| Compound | Space group | Method | Average p-shell U value of the most electronegative anion from the ACBN0 functional [eV] |
|---|---|---|---|
| YCuTe2 | P3m1 | PBEsol with ACBN0's U's | 2.4 |
| Cu₂MgO₄ | #141 | PBEsol with ACBN0's U's | 4.1 |
| AgHg₂InS₄ | #8 | PBEsol with ACBN0's U's | 2.4 |
| tetragonal BiOI | P4/nmm | PBEsol with ACBN0's U's | 4.1 |
| CaFeF₅ | #14 | PBEsol with ACBN0's U's | 9.7 |
| α-TeO₂ | - | PBEsol with ACBN0's U's | 7.2 |